Computed values

When the defect pair of tungsten and off-center fluorine, each replacing one molybdenum atom, in Mo (Im-3m) (supercell of 108 sites, pair distance 4.29 Å, ideal sites 5.23 Å apart, 1 shared host neighbour, F with 5 neighbouring Mo) is calculated with r2SCAN (remark: this method missed its lab check on indium's pairs in Cu and Ag; may include binding to the vacancy beside F), the binding energy (positive for attraction) is 0.000 eV.